Computed values

formula & case & theory & remark & result \\
\hline
product complex (PC) for the ligand exchange Rh(CH2CHCH2)3(g) + SiH2Cl2(g) → RhH(CH2CHCH2)2(g) + SiHCl2CH2CHCH2(g) & singlet state & ωB97X-D3(BJ) & - & r_Si–C (bond formed during the reaction) 1.88 Å; Si-C MBO (bond formed on reaction) 1.07 \\
β-Si3N4(0001) functionalized with NH2 at 6.0/nm² and NH at 6.0/nm² & band of the C-H stretch of CH3 bonded to N (the 2nd highest in wavenumber of 4 such; one mode per cell) at the reacting site after the step N-H* + Hf(NEtMe)4 → N-Hf(NEtMe)3* + HNEtMe, 1.5 nm² per periodic cell & rev-vdW-DF2 & not checked against measurements; the product may have lower forms & IR intensity per cell from the dynamic dipole normal to the surface 1.9 km/mol \\
amorphous InGaZnO4 (cooled at 3 K/ps) & O atom (bonded to 2 In and 2 Zn; 3.72 Å from the defect) at interstitial H (charge -1; as H on metal; nearest metals Ga at 1.7 Å, Zn at 1.8 Å, Ga at 2.5 Å, In at 2.9 Å and In at 3.2 Å) & HSE06 on r2SCAN geometries & such values missed their lab check; a learned potential made the glass; usually not the lowest form at this charge & ¹⁷O quadrupolar coupling constant C_Q -3.12 MHz \\
a-SiO2-coated a-InGaZnO4 & Ga atom (bonded to 3 O at 1.82 to 1.94 Å and 1 In at 2.59 Å; 1.5 Å from the defect's centre; 2.4 Å into the amorphous InGaZnO4 from the interface) at an O vacancy (charge 0; 1.3 Å into the amorphous InGaZnO4 from the interface) in a stack & r2SCAN ΔSCF on HSE06 geometries & atoms' shifts narrowly missed their lab check; one small model of the interface; includes a wider rearrangement of the stack & E_B(Ga 2p, with defect) − E_B(Ga 2p, same atom without defect) -0.72 eV \\